Al2 Mg1 Se4 [R-3m], sheet, number of layers: 2 | HLE17 | mean electron mass: 0.21 electron masses
Ge4 S1 Se4 Sn1 [Cm] | PBEsol | lattice constant a: 6.955 Å | lattice constant b: 3.941 Å | lattice constant c: 16.36 Å | density: 5.650 g/cm³ | mean distance to the nearest neighbour: 2.645 Å | mean distance from Se to its 3 nearest neighbours: 2.682 Å
As3 Ga1 In4 Sb2 [Cm], neutral antimony monovacancy ($\mathrm{V_{Sb}}$) (next to 1 Ga and 3 In), 30-atom host supercell, chemical potentials taken from the elemental phases | LDA (remark: doubtful: it includes the strain energy of another functional's geometry) | defect formation energy: 2.12 eV
corundum-type V$_{2}$O$_{3}$ [R-3c], zirconium at the vanadium position ($\mathrm{Zr_{V}}$), 1 of 16 replaced | PBEsol | density of states within about 0.4 eV of the Fermi level: 0.555 states/eV per atom | spin polarisation near the Fermi level: 27.12 % | net spin moment of the cell: 16.22 μB | largest spin moment on one atom: 1.019 μB
CuAg3Cd2Ge2Se4Te4 [P1] | HSE06 | density: 5.768 g/cm³ | mean distance to the nearest neighbour: 2.534 Å | lattice constant a: 7.445 Å | lattice constant b: 7.516 Å | lattice constant c: 8.644 Å | mean distance from Ag to its 4 nearest neighbours: 2.708 Å
Al5 Cu3 Ir1 Ru1 [Cm] | HSE06 | density of states within about 0.4 eV of the Fermi level: 0.255 states/eV per atom | energy of mixing from Ir2Cu3Al5 and Ru2Cu3Al5 in the C2/m structure: 4.369 meV/atom
Mo1 S4 Ta1 [Pmma] | HSE06+D3(BJ) | density of states within about 0.4 eV of the Fermi level: 0.292 states/eV per atom
Au3 Se4 V1 [P-43m], neutral selenium monovacancy ($\mathrm{v_{Se}}$), 32 atoms per supercell | r2SCAN | calculated widest gap near the Fermi level: 0.284 eV | calculated gap between filled and empty levels: 0.284 eV
MgZrSb [I4/mmm], (001) surface, 7.4 Å film | PBEsol | work function: 3.53 eV
Se2 Ti1 [Fd-3m], (001) slab, thickness t = 12.6 Å | r2SCAN | mean distance to the nearest neighbour: 2.492 Å | distance between the film's outermost nuclei: 10.64 Å | shortest distance between two atoms: 2.414 Å
Mn7P4 [P-6m2], neutral C interstitial, 33-atom cell, P-rich | PET-OMat-S (machine-learned potential) | defect formation energy: 1.91 eV
Ta3Al2C [P4132], F substituting for C, 1 in 4 | HSE06 | calculated gap between filled and empty levels: 0.000 eV
C2 Si1 Ta1 [Cm], (010) slab, thickness t = 6.5 Å | r2SCAN (remark: doubtful) | work function: 4.01 eV
Ga2 Ge1 Se1 [I-42d], (110) slab, thickness t = 6.1 Å | vdW-DF-cx | electron affinity: 4.52 eV
Pd2Au2Al [I4/mmm], (110) surface, 8.2 Å film | LDA | surface energy: 1.76 J/m²
Al1 O6 Sc1 Y2 [R-3], lead at the scandium position ($\mathrm{Pb_{Sc}}$), 1 of 4 replaced | PBEsol | substitution energy: 8.62 eV
CrB-type ZrSi, indium at the silicon position ($\mathrm{In_{Si}}$), 1 of 12 replaced | r2SCAN | density of states within about 0.4 eV of the Fermi level: 0.315 states/eV per atom
Mg1 S2 Zn1 [P3m1], (11-20) slab, thickness t = 9.7 Å | r2SCAN+rVV10 | electron affinity: 3.09 eV
Al1 Au3 Y4 [Pmm2] | OFR2 | density of states within about 0.4 eV of the Fermi level: 0.833 states/eV per atom
Te6 Zr5 [P-3m1], sodium at the zirconium position ($\mathrm{Na_{Zr}}$) (site 1 of 4), 1 of 15 replaced | r2SCAN+SOC | substitution energy: 0.99 eV
HfSeHBr, sheet | PBEsol (remark: doubtful) | electron affinity: 4.01 eV
Ag1 Al1 Ru1 Ti1 [I-4m2], (100) slab, thickness t = 7.5 Å | AM05 (remark: doubtful: it includes the strain energy of another functional's geometry) | surface energy: 1.82 J/m²
In1 La1 Pd1 Pt1 [P-6m2], nickel at the platinum position ($\mathrm{Ni_{Pt}}$), 1 of 8 replaced | HISS | density of states within about 0.4 eV of the Fermi level: 0.377 states/eV per atom
Mo1 Nb3 Ni1 Ti1 [I4/mmm] | r2SCAN+rVV10 (remark: doubtful: the cell and its end members may not have kept one structure) | energy of mixing from Ti4MoNi and Nb4MoNi in the P4/mmm structure: -50.41 meV/atom
Cd3 Zr1 [Pm-3m], (111) slab, thickness t = 7.5 Å | r2SCAN | work function: 3.79 eV
C1 Ge3 Si2 [P3m1], (11-20) slab, thickness t = 9.2 Å | GAM (remark: doubtful: it includes the strain energy of another functional's geometry) | surface energy: 0.14 J/m²
double perovskite Ca$_{2}$NiWO$_{6}$, (010) slab, thickness t = 8.3 Å | HSEsol | ionization potential: 6.45 eV
S4 Se2 Sn3 [R3], sheet, number of layers: 2 | LDA (remark: doubtful) | ionization potential: 6.33 eV
ZrRh5Si [P4/mmm], Ag substituting for Rh (11-fold site), 1 in 20 | HSE06 | density of states within about 0.4 eV of the Fermi level: 0.524 states/eV per atom
La3 Zn2 [I4/mmm], (101) slab, thickness t = 7.3 Å | LDA | calculated band gap: 0.00 eV
AlB2-type ScB$_{2}$ [P6/mmm], zinc at the scandium position ($\mathrm{Zn_{Sc}}$), 1 of 8 replaced | AM05 (remark: doubtful: it includes the strain energy of another functional's geometry) | substitution energy: 3.29 eV
S2 Se6 Sn3 Ti1 [P3m1] | rVV10 | calculated gap between filled and empty levels: 0.034 eV